Simulation summary

gas-phase protolysis Al(CH3CH(CH3)O)(CH3)2 + N2H4 → Al(NH2NH)(CH3)2 + CH3CH(CH3)OH by collision-limit rate theory on r²SCAN-D4//ωB97X-D3(BJ) (remark: the same calculation in ωB97M-V missed its lab check on rates; no saddle was found, and the real rate may be far lower) → base-10 logarithm of an upper limit to the limiting high-pressure rate constant k_∞ in cm³ molecule⁻¹ s⁻¹ at 100 °C -15.3, base-10 logarithm of an upper limit to the limiting high-pressure rate constant k_∞ in cm³ molecule⁻¹ s⁻¹ at 200 °C -13.9, base-10 logarithm of an upper limit to the limiting high-pressure rate constant k_∞ in cm³ molecule⁻¹ s⁻¹ at 300 °C -12.9, base-10 logarithm of an upper limit to the limiting high-pressure rate constant k_∞ in cm³ molecule⁻¹ s⁻¹ at 400 °C -12.2
diamond (C), Mo_C, 1×10^20 uncharged defects per cm³, each with 2 unpaired electrons by HSE06 (partly with r²SCAN force constants) + T-matrix and Boltzmann transport (remark: the same calculation in r2SCAN missed its lab check; leaves out scattering by the defect's spin or reorientation; from a small supercell, whose images affect the defect strongly) → reduction in lattice thermal conductivity at room temperature 81 %, increase in thermal resistivity at room temperature 1.6 m K/kW
bare Co(0001), ordered monolayer of the alcohol C4H10O (R-OH → RO* + ½ H2, R = butyl), 5.44 molecules per nm², 2 per cell by r²SCAN+rVV10 on rev-vdW-DF2 geometries (remark: this kind of calculation missed its lab check; such changes were mostly too negative) → ΔWF upon coating -2.08 eV
gas-phase dissociative ionization e⁻ + n-C4F9 → C2F5 + C2F4⁺ + 2 e⁻, parent molecule: nonafluorobutyl radical by r²SCAN-D4//ωB97X-D3(BJ) (remark: not checked against measurements) → thermochemical threshold E_th(0 K) 11.13 eV
the aqueous equilibrium [TaO(OH)3(H2O)2] + H2O2 ⇌ [Ta(O2)(OH)3(H2O)2] + H2O, ligand, in any protonation state: peroxide by ωB97M-V/C-PCM//B3LYP-D4 with no outer waters (remark: not checked against measurements, and ωB97M-V/SMD's mean absolute error on binding constants is 8.1 log units) → log K at 25 °C 6.6
dissociation of adsorbed CH3CH(CH2)OH into adsorbed CH3C(CH2)OH and H on Cu(111) by harmonic transition-state theory on rev-vdW-DF2 (remark: this method missed its lab check on barriers) → log10 k_fwd (s⁻¹) at 200 °C 6.7, log10 k_fwd (s⁻¹) at 300 °C 7.9, log10 k_fwd (s⁻¹) at 400 °C 8.7, log10 of the reverse rate constant in s⁻¹ at 300 °C, per site at unit coverages 5.2
amorphous In-Ga-Zn oxide (In:Ga:Zn = 2:3:1), O atom (bonded to 1 In and 2 Ga at 1.84 to 2.18 Å) (the lower in coupling of 2 such), defect-free, quenched sample 2 by LAK on r²SCAN geometries (remark: such values missed their lab check; a learned potential made the glass) → ¹⁷O QCC (C_Q) 4.79 MHz
solid Ga2(tmeda)(Me)6, molecular solid, space group: P21/c, formula units per primitive cell: 2 by rev-vdW-DF2 (remark: this method missed its lab check on differences between like compounds; probably too high, as the crystal has no thermal expansion or disorder; a very soft mode may overstate the entropy and pressure) → molar sublimation entropy Δ_subS_m(298 K, 1 bar) 256 J/(mol K)
gaseous RuCl4, name: ruthenium tetrachloride by r²SCAN-D4//ωB97X-D3(BJ) (remark: a ground state's spin is unsure) → E_el(S = 2) − E_el(S = 0) -0.03 eV, singlet–triplet electronic energy gap (E_T − E_S) 0.19 eV
aqueous-phase [TiF(OH)(H2O)4]2+, octahedrally coordinated, singlet spin state by ωB97M-V/SMD//B3LYP-D4 with no outer waters → WBI of the Ti-F bond 0.89, WBI of the Ti–O(hydroxide) bond 1.31, smallest WBI between Ti and a coordinated water molecule 0.34, maximum Ti–OH₂ Wiberg bond index 0.45
BHOC(CH3)(CHC(CH3)(O))(a) → BOC(CH3)(CHC(CH3)(O))(a) + H(a) on iridium(111) by harmonic transition-state theory on rev-vdW-DF2 (remark: this method missed its lab check on barriers; no saddle, as the path falls straight to the products) → log10 k_fwd (s⁻¹) at 200 °C 11.9, log10 k_fwd (s⁻¹) at 300 °C 12.0, log10 k_fwd (s⁻¹) at 400 °C 12.0, log10 of the reverse rate constant in s⁻¹ at 300 °C, per site at unit coverages 5.5
splitting of chemisorbed CNH into adsorbed CN and a hydrogen adatom on Si-terminated Mo5Si3(110) by r²SCAN+rVV10//rev-vdW-DF2 (remark: the same calculation in rev-vdW-DF2 missed its lab check) → forward activation barrier from the adsorbed reactant 0.78 eV
amorphous MoO3 slab with a surface OH density of 4.1 per nm², modeling the native oxide on molybdenum, reaction O-H* + Ru(tmm)(CO)3 → O-Ru(CO)3(tmm·H)* (Ru(tmm)(CO)3 = tricarbonyl(trimethylenemethane)ruthenium) at a full inhibitor layer of (dimethylamino)trimethylsilane (bound by SiMe3(NMe2) + H* → SiC3H9* + C2H7N; 2.7 per nm²), at a gas pressure of 10 Pa, in a 1.46 nm² simulation cell by transition-state theory on HSE06-D3(BJ)//r²SCAN+rVV10 (remark: not checked against measurements; a higher saddle may lie on the way; a surface atom is drawn up, over an unknown barrier; an unconfirmed saddle; one patch of a glass that a learned potential made; with estimated vibrations) → Arrhenius activation energy at 250 °C, relative to the adsorbed state 1.68 eV, log10 of the surface reaction rate constant relative to the adsorbed state, k in s⁻¹, T = 250 °C -3.0, log10(k_−1/s⁻¹) for the reverse step at 250 °C 3.1, log10 of the one-way (forward) rate per site in s⁻¹ at 250 °C, with no reverse reaction -12.5
oxidation by aqueous H2O2 of the Si–Si bond in silicon modeled as a Si(SiH3)2(OH)–SiH3 cluster, reactants plus 2 explicit H2O, etchant conc. 1 M, multistep oxidative route by PBE0-D3(BJ)/SMD//B3LYP-D4 (remark: this method missed its lab check) → free energy of the pre-reaction complex with respect to the isolated reactants at 25 °C 14.8 kJ/mol, Gibbs energy of the addition intermediate at 25 °C measured from the isolated reactants 87.2 kJ/mol, free energy of the second transition state (Si–O bond forming, Si–Si and O–O bonds breaking, hydrogen transfer) with respect to the isolated reactants at 25 °C 95.8 kJ/mol, relative Gibbs energy of the post-reaction complex (25 °C, separated reactants as zero) -483.5 kJ/mol
hydroxylated monoclinic HfO2(-111) surface (2.3 terminal OH/nm², 2.3 bridging OH/nm²), O atom (in C8H13HfO; bonded to C and Hf, and to Hf of the surface) of the adsorbed product of the step O-H* + Hf(MeCp)2Me(OMe) → O-Hf(MeCp)Me(OMe)* + MeCpH, at a coverage of 0.76/nm² by PBEsol ΔSCF on r²SCAN+rVV10 geometries (remark: not checked against measurements; the product may have lower forms) → core-level O 1s binding-energy shift (relative to O bonded to C and Hf in gaseous Hf(MeCp)2Me(OMe)) 0.42 eV
pristine Ru(0001), reaction Hf(OtBu)4 → C16H35HfO4* + H* (by C-H scission; Hf(OtBu)4 = tetrakis(tert-butoxo)hafnium) at a full inhibitor layer of butanethiol (bound by BuSH → C4H9S* + ½ H2; 5.7 per nm²), less one molecule per cell,, A = 1.57 nm² per cell by rev-vdW-DF2//r²SCAN+rVV10 (remark: not checked against measurements) → apparent activation energy relative to the separated reactants 1.71 eV, E_TS − E_IS, with the adsorbed state as initial state (IS) 2.43 eV, inhibitor-induced shift in transition-state energy (inhibited minus uninhibited surface, each at its best site) 3.26 eV, reaction energy with the products still adsorbed, referenced to the separated reactants 1.37 eV
gas-phase reaction AlHCl2 → AlCl + HCl by rev-vdW-DF2//PBE0-D3(BJ) (remark: the same calculation in ωB97M-V missed its lab check on main-group barriers) → single-step activation enthalpy at 298 K 243.8 kJ/mol
gas-phase dissociative electron attachment e⁻ + AlMe(OH2) → Al(OH2) + CH3⁻ by ωB97M-V//ωB97X-D3(BJ) (remark: not checked against measurements; a structure keeps a stray imaginary mode) → thermochemical threshold E_th(0 K) 3.04 eV
amorphous In-Ga-O with In:Ga = 1:2, O atom (bonded to 1 In and 2 Ga; 2.98 Å from the defect) at interstitial H (charge -1; as H on metal; nearest metals Ga at 1.5 Å, Ga at 2.2 Å, Ga at 2.8 Å, Ga at 3.1 Å and Ga at 3.7 Å) by r²SCAN (remark: not checked against measurements; a learned potential made the glass; usually not the lowest form at this charge; includes a lasting rearrangement of the glass; without the cell's charged background, about 0.2 eV higher per unit of positive charge; with the core hole its sign may differ) → initial-state oxygen 1s core-electron binding energy minus its mean value in the film without defects -0.07 eV, ΔE_B(O 1s, initial state) with respect to the same site in the defect-free cell -0.06 eV
wet-etch step in which NH3 in water breaks the Si-O bond of the SiO2 cluster model SiF3-OSiH3, associative attack at 1 molar etchant, with 3 more water molecules included explicitly by LC-ωPBE-D3(BJ)/SMD//B3LYP-D4 (remark: this method missed its lab check) → ΔG‡ of TS4 (Si–O bond scission) measured from the separated reactants at 25 °C 21.5 kJ/mol, relative Gibbs energy of the post-reaction complex (25 °C, separated reactants as zero) -1.6 kJ/mol
aluminum (111) surface, bare before adsorption, with 10.9 × 10¹⁴ O atoms/cm² adsorbed, surface area of 0.83 nm² per cell by r²SCAN+rVV10 → avg. Bader partial charge prior to modification, surface Al binding 2 added O 0.01 e, post-modification mean Bader charge of surface Al bound to 2 added O 1.38 e, initial mean bond distance to back-bonded Al neighbours, intact bonds, for surface Al that takes up 2 added O 2.833 Å, mean Al–Al back-bond length after modification, intact back bonds of surface Al bonded to 2 added O 2.826 Å
a-Ga2O3, O atom (bonded to 4 Ga; 2.87 Å from the defect) at an O vacancy (charge 0; the missing O was bonded to 2 Ga; nearest metals Ga at 1.3 Å, Ga at 1.6 Å, Ga at 3.0 Å, Ga at 3.5 Å and Ga at 3.7 Å) by HSE06 on r²SCAN geometries (remark: such values missed their lab check; a learned potential made the glass; includes a lasting rearrangement of the glass; the sign means little, as η is near 1) → ¹⁷O QCC (C_Q) 1.89 MHz
InF3 (bulk) [R-3c], etch reaction InF3(s) + HBr(g) → InF2Br(g) + HF(g) by rev-vdW-DF2//r²SCAN+rVV10 (remark: only r2SCAN+rVV10 has a lab check's verdict) → energy of the overall reaction per atom removed 2.08 eV
pristine W(110), reaction HfI4 → HfI3* + I* at a full inhibitor layer of butylphosphonic acid (bound by BuPO3H2 → PC4H10O3* + ½ H2; 5.4 per nm²), less one molecule per cell,, A = 1.48 nm² per cell by r²SCAN+rVV10 (remark: the inhibitors move aside, over an unknown barrier; the reference layer relaxed to a lower form) → interatomic distance between the reacting hafnium and iodine atoms at the transition state 3.66 Å, interatomic distance between the reacting iodine and tungsten atoms at the transition state 2.79 Å